* Rb2YH5 [I4mm]: HISS theoretical band-gap energy 4.51 eV
* BaPbSe$_2$ [P6$_3$/mmc], on the lattice of BaCaSe2: HSE06 hybrid DFT frequency of the lowest Γ-point optical mode (negative values denote imaginary frequencies) 34.24 1/cm